According to r²SCAN, a (100) slab of Ag2GaAl6 (C2/m, monoclinic) (thickness t = 12.7 Å) has a mean distance to the nearest neighbour of 2.759 Å, a distance between the film's outermost nuclei of 11.15 Å and a shortest distance between two atoms of 2.739 Å.

According to GGA-PBEsol, a slab model of the (001) surface of Fe4Co3 (approx. thickness: 10 Å, orientation: {100} (parent cubic basis), substitution: Ru for outermost Fe) has a mean distance to the nearest neighbour of 2.444 Å, a height between the outermost atoms of 8.654 Å and a distance from a replaced site to the nearest atom of the rest of the film of 2.490 Å.

At the r²SCAN level, the (001) surface of MgTi4N5 (Immm) (14.9 Å film) shows a mean distance to the nearest neighbour of 2.062 Å, a distance between the film's outermost nuclei of 13.43 Å and a shortest distance between two atoms of 1.955 Å.

At the GGA-PBEsol level, the (100) surface of BaCuCoF6 (C2) (11.2 Å film) shows a mean distance to the nearest neighbour of 1.989 Å, a distance between the film's outermost nuclei of 10.40 Å and a shortest distance between two atoms of 1.853 Å.

At the GGA-PBEsol level, a (0001) film of CoCu4 (about 10 Å thick ({111} on the underlying cubic axes), with Ru for the outermost Cu) shows a mean distance to the nearest neighbour of 2.495 Å, a height between the outermost atoms of 8.504 Å and a distance from a replaced site to the nearest atom of the rest of the film of 2.622 Å.

According to GGA-PBEsol, a (110) slab of SnSeTe (Pnma, orthorhombic) (thickness t = 7.8 Å) has a mean distance to the nearest neighbour of 2.715 Å, a distance between the film's outermost nuclei of 7.063 Å and a shortest distance between two atoms of 2.622 Å.

According to r²SCAN, the (100) surface of ScAlGe (C2/m) (4.1 Å film) has a mean distance to the nearest neighbour of 2.628 Å, a distance between the film's outermost nuclei of 2.435 Å and a shortest distance between two atoms of 2.569 Å.

At the GGA-PBEsol level, a (101) slab of Hf5MnSb2 (I4/mcm, tetragonal) (thickness t = 7.3 Å) shows a mean distance to the nearest neighbour of 2.648 Å, a distance between the film's outermost nuclei of 6.070 Å and a shortest distance between two atoms of 2.245 Å.

At the r²SCAN level, a (010) slab of Hf3Rh2CuGaAl2 (Amm2, orthorhombic) (thickness t = 12.4 Å) shows a mean distance to the nearest neighbour of 2.607 Å, a distance between the film's outermost nuclei of 10.76 Å and a shortest distance between two atoms of 2.501 Å.

At the HSE06 level, a (010) slab of In3Al2P4As (Imm2, orthorhombic) (thickness t = 8.1 Å) shows a mean distance to the nearest neighbour of 2.439 Å, a distance between the film's outermost nuclei of 6.766 Å and a shortest distance between two atoms of 2.336 Å.

At the r²SCAN level, the (100) surface of Mo2Rh2Pt5 (C2/m) (8.2 Å film) shows a mean distance to the nearest neighbour of 2.640 Å, a distance between the film's outermost nuclei of 6.708 Å and a shortest distance between two atoms of 2.575 Å.

At the GGA-PBEsol level, the (110) surface of V5RuFe4 (P4/mmm) (8.1 Å film) shows a mean distance to the nearest neighbour of 2.376 Å, a distance between the film's outermost nuclei of 6.302 Å and a shortest distance between two atoms of 2.239 Å.

According to r²SCAN, a (010) slab of Sr3Au4Al2 (C2/m, monoclinic) (thickness t = 6.9 Å) has a mean distance to the nearest neighbour of 2.742 Å, a distance between the film's outermost nuclei of 4.697 Å and a shortest distance between two atoms of 2.547 Å.

According to r²SCAN, a (001) slab of In4GaTe5 (Immm, orthorhombic) (thickness t = 10.8 Å) has a mean distance to the nearest neighbour of 3.008 Å, a distance between the film's outermost nuclei of 8.678 Å and a shortest distance between two atoms of 2.990 Å.

At the r²SCAN+D3(BJ) level, a sheet of Ta2TiPt2Se10 (Cm) (1 layer) shows a mean distance to the nearest neighbour of 2.525 Å, a height between the outermost atoms of 3.386 Å, a lattice constant a of 3.586 Å and a lattice constant b of 15.57 Å.

According to r²SCAN, a (110) slab of Ti2MoSb (P4/mmm, tetragonal) (thickness t = 9.6 Å) has a mean distance to the nearest neighbour of 2.672 Å, a distance between the film's outermost nuclei of 8.174 Å and a shortest distance between two atoms of 2.564 Å.

According to r²SCAN, a (100) slab of La2Zn2In (P4/mbm, tetragonal) (thickness t = 10.8 Å) has a mean distance to the nearest neighbour of 2.859 Å, a distance between the film's outermost nuclei of 9.347 Å and a shortest distance between two atoms of 2.569 Å.

At the GGA-PBEsol level, a (110) slab of MnIrCoAl (F-43m, cubic) (thickness t = 6.2 Å) shows a mean distance to the nearest neighbour of 2.461 Å, a distance between the film's outermost nuclei of 4.314 Å and a shortest distance between two atoms of 2.371 Å.

At the GGA-PBEsol level, a (11-20) slab of EuCdPb (P63mc, hexagonal) (thickness t = 5.0 Å) shows a mean distance to the nearest neighbour of 3.029 Å, a distance between the film's outermost nuclei of 2.690 Å and a shortest distance between two atoms of 3.001 Å.

At the r²SCAN level, a (110) slab of Sc3Ir2Cu (P4/mmm, tetragonal) (thickness t = 6.7 Å) shows a mean distance to the nearest neighbour of 2.697 Å, a distance between the film's outermost nuclei of 4.722 Å and a shortest distance between two atoms of 2.621 Å.

At the HSE06 level, a (11-20) slab of KZnSb (P-6m2, hexagonal) (thickness t = 9.0 Å) shows a mean distance to the nearest neighbour of 2.822 Å, a distance between the film's outermost nuclei of 7.255 Å and a shortest distance between two atoms of 2.475 Å.

According to HSE06, the (010) surface of Na2CN2 (C2/m) (14.8 Å film) has a mean distance to the nearest neighbour of 1.693 Å, a distance between the film's outermost nuclei of 12.51 Å and a shortest distance between two atoms of 1.229 Å.

At the HSE06 level, a (110) slab of Rb3BAs2 (C2/c, monoclinic) (thickness t = 13.0 Å) shows a mean distance to the nearest neighbour of 2.591 Å, a distance between the film's outermost nuclei of 11.36 Å and a shortest distance between two atoms of 1.863 Å.

At the r²SCAN level, a (101) slab of Ti5Ga3 (I4/mcm, tetragonal) (thickness t = 6.6 Å) shows a mean distance to the nearest neighbour of 2.622 Å, a distance between the film's outermost nuclei of 5.442 Å and a shortest distance between two atoms of 2.471 Å.